DFT results

| Crystal | Symmetry | System | Theory | Remark | Result | expt. |
|---|---|---|---|---|---|---|
| ZnGaInO4 | P2/m | O-Si pair (O_i–Si_Ga), row-ordered Ga/Zn, charge state -1, at the O site coordinated by 2 Ga (1.89–1.90 Å) and 2 Zn (1.99–2.34 Å) | DFT (r2SCAN) | - | Bader atomic charge at a single Zn site (distance to defect centre: 2.6 Å) 1.32 e; Bader atomic charge at a single O site (distance to defect centre: 2.6 Å) -1.40 e; average Bader charge of 2 O atoms 3.0 Å from the defect center -1.30 e; Bader atomic charge at a single Zn site (distance to defect centre: 3.2 Å) 1.35 e; Bader atomic charge at a single O site (distance to defect centre: 3.2 Å) -1.29 e; Bader atomic charge at a single Zn site (distance to defect centre: 3.5 Å) 1.35 e | - |
| amorphous Si3N4 with 4.3 NH2 and 4.3 NH per nm² versus amorphous SiO2 with 4.1 OH per nm² | - | initial uptake of (1-ethyl-1,4-cyclohexadiene)(ethylbenzene)ruthenium with no inhibitor, precursor at 10 Pa | transition-state theory on rev-vdW-DF2//r²SCAN+rVV10 (no better than guessing on published processes) | this method missed its lab check on sticking probabilities; first steps on ideal surfaces, not a film's selectivity; one patch of a glass that a learned potential made; the limits are for a further step that takes 1 s or no time; the reference surface relaxed to a lower form; the slab has a lower form; this approach missed its lab check on selectivity; uptake on Si3N4 is rough; uptake on SiO2 is rough | log₁₀ of uptake rate on Si3N4 over SiO2 (lower limit, 150 °C) -21.8; log₁₀ of uptake rate on Si3N4 over SiO2 (lower limit, 250 °C) -17.1; log₁₀ of uptake rate on Si3N4 over SiO2 (lower limit, 350 °C) -13.9; upper estimate of the log10 relative uptake rate, Si3N4 versus SiO2, at 150 °C -9.6; upper estimate of the log10 relative uptake rate, Si3N4 versus SiO2, at 250 °C -5.1; upper estimate of the log10 relative uptake rate, Si3N4 versus SiO2, at 350 °C -3.7 | - |
| wurtzite AlN | P6_3mc | H-vacancy pair (H_i–V_N), most stable geometry for each charge state | hybrid DFT (HSE06) | not checked against measurements | defect relaxation volume for q = 0 1.6 Å³; rate of change of formation energy with (001) in-plane biaxial tensile strain at charge 0 -18 meV/%; strain derivative of the defect formation energy for uniaxial stress along [100] (tensile strain positive), charge state 0, minimum over defect orientations -14 meV/%; strain derivative of the defect formation energy for uniaxial stress along [100] (tensile strain positive), charge state 0, maximum over defect orientations -2 meV/% | - |
| methyl-terminated OSG (SiCOH) with Me/Si = 1.0 (Si22C22O33H66 cell) | - | one Ar atom, closest guest–host pair Ar···H at 2.67 Å, in one cell's bottleneck centred 1.81 Å from the nearest atom of the glass without the guest | r²SCAN+rVV10 | not checked against measurements; the glass is a bond-switching model; the top is approximate, as no saddle converged | Ea for permeation (highest transition state on the easiest route through the glass vs. the free gas) 0.21 eV; ETS − E_min for diffusion (TS: highest point of the easiest path through the glass, min: lowest-energy site) 0.42 eV; zero-point energy (ZPE) correction to the energy barrier for permeation 0.01 eV | - |
| ZrSi2 | Cmcm | (111) surface, outer planes as cut: Si/Zr/Zr/Si at depths of 0.0/0.1/0.9/1.0 Å, axes: 3.7 × 14.8 × 3.7 Å | rev-vdW-DF2 | not checked against measurements | γ_surf (at mid-range chemical potentials) 1.89 J/m^2; γ_surf (Si-poor limit) 1.87 J/m^2; γ_surf (Si-rich limit) 1.91 J/m^2 | - |
| hydroxylated wurtzite ZnO(0001), with 5.6 bridging OH per nm² | - | reacted SiMe3Cl (split into C3H9Si (on O) and Cl (on Zn)), coverage 0.92 per nm² | r²SCAN on r²SCAN+rVV10 geometries | the slab has an unscreened polarization field; other products may be lower | adsorbate-induced vacuum level shift relative to the adsorbate-free surface 1.34 eV | - |
| α-cristobalite SiO2(101) with 4.9 Q3 silanols (single Si-OH) per nm² | - | reaction O-AlMeCl* + H2O → O-AlCl(OH)* + CH4 (co-reactant's ligand exchange; following O-H* + AlMe2Cl → O-AlMeCl* + CH4; the grafted Al is bonded to one O and one OH of the surface), A = 1.63 nm² per surface cell | transition-state theory on ωB97M-V//r²SCAN+rVV10 with a CCSD(T) cluster correction | r2SCAN+rVV10 missed its lab check on barriers | log rate (base 10, s⁻¹ per free site) with the gas at 1 Torr as the initial state, at 200 °C -1.8; log rate (base 10, s⁻¹ per free site) with the gas at 1 Torr as the initial state, at 300 °C -1.3; log rate (base 10, s⁻¹ per free site) with the gas at 1 Torr as the initial state, at 400 °C -1.0; log10 k_ads→TS (k in s⁻¹) at 100 °C -4.6; log10 k_ads→TS (k in s⁻¹) at 200 °C -1.2; log10 k_ads→TS (k in s⁻¹) at 300 °C 1.1 | - |
| model 3 of the polar SiO2/4H-SiC interfaces | - | C atom (bonded to 4 Si at 1.80 to 1.88 Å; 2.6 Å from the defect's centre; 1.5 Å into the 4H-SiC from the interface at the Si face (0001) of 4H-SiC) at a C dangling bond (backed by three Si, a C adatom on the hollow site) (charge -1; 0.4 Å into the amorphous SiO2 from the interface at the Si face (0001) of 4H-SiC) in a stack | PBEsol ΔSCF on HSE06 geometries | atoms' shifts narrowly missed their lab check; one small model of the interface | C 1s binding energy minus its average over interior sites of the 4H-SiC without the defect -1.21 eV; C 1s binding energy shift due to initial-state effects, relative to the line averaged over the 4H-SiC interior before the defect is introduced -1.34 eV; core-hole relaxation contribution to the C 1s chemical shift vs. the defect-free 4H-SiC interior average 0.13 eV | - |
| SiFCH3* dissociation to SiCH3* + F* over the Ru/Si-terminated CsCl-type RuSi(110) slab | - | - | rev-vdW-DF2 | this method missed its lab check; no saddle, and the path may rise further; the top lies below the separated reactants or products | barrier along the proposed path, relative to the adsorbed reactant 0.66 eV | - |
| cubic InP | F-43m | Cd on the In site | r²SCAN+rVV10 with HSE06 band edges + a hydrogenic model with r²SCAN's band mass | this method missed its lab check | charge-state transition level (0/-1) referenced to the VBM 0.04 eV; charge-state transition level (0/-1) under the CBM 1.37 eV | InP (F-43m): defect level above the valence band = 56 meV (for Cd, acceptor), defect level above the valence band = 0.057 eV (for Cd, acceptor) |
| zinc-blende SiGe | - | interstitial Ge, an ordered alloy, charge +1, spin 1/2, about Cs symmetry, nucleus: Ge with 4 Si at 2.40 to 2.43 Å, 3.18 Å from the atom with the most spin, mean of 2 alike | r²SCAN on HSE06 geometries | this charge is never the stable one | Voronoi spin population of the atom 0.015 electrons | - |
| amorphous In-Ga-Zn oxide (In:Ga:Zn = 3:1:1) | - | O atom (bonded to 4 In at 2.14 to 2.20 Å), defect-free, quenched sample 1 | DFT (r2SCAN) | such values missed their lab check; a learned potential made the glass | oxygen-17 quadrupolar coupling C_Q -2.41 MHz; quadrupolar asymmetry parameter ηQ 0.32 | - |
| sapphire (Al2O3) | - | Gd on the Al site, neutral defect, directionally averaged | r²SCAN + T-matrix and Boltzmann transport | this method missed its lab check; may not be converged in the phonon mesh | κL at 300 K with 1 × 10¹⁷ defects/cm³ 39.5 W/mK; phonon thermal conductivity at 300 K and a defect density of 1 × 10¹⁸ cm⁻³ 39.0 W/mK; phononic thermal conductivity at 300 K with 1 × 10¹⁹ defects per cubic centimetre 36.2 W/mK; lattice heat conductivity for 1 × 10²⁰ defects per cubic centimetre at 300 K 25.3 W/mK; lattice part of the thermal conductivity at 300 K with 1 × 10²¹ defects per cm³ 10.1 W/mK | - |
| gaseous Zr(OH)⁻ | - | triplet, anion of: hydroxozirconium | ωB97X-D3(BJ) | - | Zr Hirshfeld charge -0.67 e; Hirshfeld charge on the OH ligand -0.33 e; Zr Hirshfeld spin population 1.97; Hirshfeld ρs(OH ligand) 0.03 | - |
| ZrHfO4 | Pc | Zr vacancy, net magnetization 0 μB (q = -2), 1 μB (q = -3), metastable geometry for q = -3 | hybrid DFT (HSE06) | a lower electronic state was found; one charge is never the lowest (negative U); one vibration describes it poorly; the host also self-traps holes; from an extrapolated curve; such barriers missed their lab check, and real ones can be far lower | hole capture barrier from Marcus theory (initial charge state -3) 0.14 eV | - |
| C | Fd-3m | under uniaxial compression along [111], all other stress components relaxed | DFT (r2SCAN) | - | transverse strain perpendicular to the loading direction and to [1-10] at 24% compressive strain 4.0 %; transverse strain perpendicular to the loading direction and to [1-10] at 26% compressive strain 5.1 %; transverse strain perpendicular to the loading direction and to [1-10] at 27.2% compressive strain 6.4 %; transverse strain perpendicular to the loading direction and to [1-10] at 27.7% compressive strain 7.1 %; transverse strain perpendicular to the loading direction and to [1-10] at 28% compressive strain 7.5 %; transverse strain perpendicular to the loading direction and to [1-10] at 28.5% compressive strain 8.2 % | - |